Formula & Case & Functional & Remark & Mean energy of the lowest majority-spin V d level in the valence band (above the valence band edge) [eV] & Bottom of the lowest majority-spin V d level in the valence band (above the valence band edge) [eV] & Top of the lowest majority-spin V d level in the valence band (above the valence band edge) [eV] & Filling of the lowest majority-spin V d level in the valence band [%] & Share on V of the lowest majority-spin V d level in the valence band [%] \\
\hline
2H-WS2 (P63/mmc) with V on 12.5% of the W sites (2.3×10²¹ cm⁻³) & bulk layered crystal, periodic array of neutral dopants, at the undoped r2SCAN+rVV10 lattice, no spin-orbit coupling & r2SCAN on r2SCAN+rVV10 geometries & not checked against measurements & -1.18 & -1.36 & -1.01 & 100 & 32 \\